DFT results

* orthorhombic C<sub>6</sub>H<sub>2</sub>I<sub>2</sub>N<sub>2</sub>O (P2<sub>1</sub>2<sub>1</sub>2<sub>1</sub>, no. 19): DD-r2SCANH calculated band gap 3.53 eV
* orthorhombic Pt<sub>2</sub>NiSi (Fmmm, no. 69): PET-OMat-S (machine-learned potential) highest zone-centre vibration of the computed cell 352.8 cm⁻¹
* C5H5FIN (P21/m), at 3 GPa: r2SCAN+D3(BJ) (remark: doubtful) hole mass (harmonic mean over directions) 1.461 m_e
* tetragonal SrPbSn<sub>2</sub>O<sub>6</sub> (I-42m, no. 121), (100) plane strained biaxially by +1.5%: r²SCAN volume 13.7 Å³/atom
* trigonal In<sub>4</sub>Ga<sub>2</sub>Te<sub>3</sub>Se<sub>3</sub> (P3m1, no. 156), biaxially strained by +2.4% in the (0001) plane, cell otherwise fixed: HSE06+D3 calculated smallest direct gap 0.640 eV, energy relative to the unstrained cell 9.035 meV/atom, mean in-plane stress, positive in tension 1.878 GPa
* monoclinic ordered Sn<sub>0.2</sub>Ge<sub>0.8</sub>Se (C2/m, no. 12), uniaxially strained by -0.5% along [100]: r²SCAN volume 23.2 Å³/atom
* Ni2InSn3 (P42/mcm): HSE06 (remark: doubtful: it includes the strain energy of another functional's geometry) energy relative to the Pn-3m order 6.047 meV/atom
* CoPt3Ti3Al (C222): MACE-MPA-0 (machine-learned potential) lowest optical phonon at the zone centre (negative if imaginary) 63.69 cm⁻¹
* monoclinic C<sub>5</sub>H<sub>4</sub>N<sub>2</sub>O<sub>2</sub> (P2<sub>1</sub>/m, no. 11), P = 4 GPa: rVV10 calculated smallest direct gap 2.544 eV
* monoclinic Mo<sub>3</sub>Si<sub>5</sub>Ge (C2, no. 5): r²SCAN shear modulus (Hill average) 156.1 GPa, Young's modulus (Hill average) 376.5 GPa, Poisson's ratio (Hill average) 0.206, longitudinal speed of sound in a polycrystal 7.870 km/s, transverse speed of sound in a polycrystal 4.790 km/s, elastic Debye temperature 660.3 K
* Fe3PO7 (R3m), on the lattice of Ni3PO7: vdW-DF2 magnetic moment 0.41 μB/atom
* hexagonal PuI<sub>3</sub> (plutonium triiodide) (P6<sub>3</sub>/m, no. 176): HSE06 magnetic moment 1.25 μB/atom
* monoclinic Cs<sub>2</sub>YBiS<sub>4</sub> (P2/m, no. 10): GGA-PBEsol bulk modulus 44 GPa
* rhombohedral Be<sub>2</sub>Zn<sub>5</sub>S<sub>5</sub>Se<sub>2</sub> (R3m, no. 160): HSE06 calculated smallest direct gap 3.124 eV
* tetragonal MgSn<sub>5</sub>O<sub>6</sub> (P4mm, no. 99), biaxially strained by +2% in the (001) plane, cell otherwise fixed: rev-vdW-DF2 calculated smallest direct gap 1.533 eV
* orthorhombic Hg<sub>4</sub>PbSe<sub>4</sub>Te (Imm2, no. 44): PET-OMat-S+D3(BJ) (machine-learned potential) volume 32.6 Å³/atom
* tetragonal TiTa<sub>4</sub>Mn<sub>5</sub> (P4/mmm, no. 123): GGA-PBEsol (remark: without LO-TO splitting) highest zone-center phonon 330 cm-1
* monoclinic MnAu<sub>3</sub>Mg (P2<sub>1</sub>/m, no. 11), lattice parameters set to MnAu<sub>3</sub>Al values: HISS density of states within about 0.2 eV of the Fermi level 0.246 states/eV per atom, spin polarisation near the Fermi level -6.22 %, largest spin moment on one atom 4.516 μB
* MnIn12 (Im-3), at 3 GPa: r²SCAN density of states within about 0.4 eV of the Fermi level 0.454 states/eV per atom, spin polarisation near the Fermi level -15.85 %, largest spin moment on one atom 3.939 μB
* bismuth iridate pyrochlore: LAK density of states within about 0.4 eV of the Fermi level 0.351 states/eV per atom
* rhombohedral Sb<sub>6</sub>TeO<sub>12</sub> (R-3, no. 148): MS2 electron effective mass 1.80 m_e
* trigonal FePtF<sub>6</sub> (P-31c, no. 163), ferromagnetic (0001) sheets with alternating magnetization: LDA (remark: doubtful: it includes the strain energy of another functional's geometry) energy relative to the ferromagnetic start 143.1 meV per Fe atom
* tetragonal ordered In<sub>0.6</sub>Ga<sub>0.4</sub>P (P4/mmm, no. 123): GGA-PBEsol formation energy 0.08 eV/atom
* hexagonal ZrS<sub>2</sub> (zirconium disulfide) (P6<sub>3</sub>mc, no. 186), (0001) plane strained biaxially by -1%: SCAN+rVV10 (remark: doubtful: the result may have an error that comes from the set-up or the analysis) electron effective mass 0.73 m_e
* orthorhombic CH<sub>4</sub>N<sub>2</sub>Se (Pmc2<sub>1</sub>, no. 26), lattice parameters set to CH<sub>4</sub>N<sub>2</sub>S values: HSE06+D3 (remark: doubtful: a control may not isolate what it is meant to, or may not be quite as described) calculated band gap 4.03 eV
* Pb4Zn3Te7 (R3m): r²SCAN (remark: doubtful: it includes the strain energy of another functional's geometry) formation energy -0.34 eV/atom
* cubic VFe<sub>2</sub>Al (Fm-3m, no. 225), biaxially strained by +1% in the (001) plane, cell otherwise fixed: r²SCAN energy relative to the unstrained cell 3.975 meV/atom, mean in-plane stress, positive in tension 5.617 GPa
* hexagonal BaAu<sub>5</sub> (P6/mmm, no. 191): WC (remark: doubtful) density of states within about 0.2 eV of the Fermi level 0.439 states/eV per atom
* Ta6VRu (I4/mmm): WC density of states within about 0.2 eV of the Fermi level 0.957 states/eV per atom
* FeV2TeO5 (Cm): rVV10 calculated band gap 0.00 eV
* La4Ir3Zn (Pmm2), +1.5% uniaxial strain along [100]: SG4 density of states within about 0.2 eV of the Fermi level 0.649 states/eV per atom, energy relative to the unstrained cell 0.979 meV/atom, uniaxial stress, positive in tension 0.839 GPa
* tetragonal AgCuIn<sub>2</sub>S<sub>4</sub> (I-42m, no. 121): GGA-PBEsol bulk modulus 70 GPa